Within rev-vdW-DF2, H2/Al-terminated RuAl(100) with an I precoverage of 5.6 nm⁻² (A = 1.07 nm²) (remark: a stray imaginary mode, so a lower structure may lie near) is found to have a H-H bond length within the adsorbate of 0.75 Å.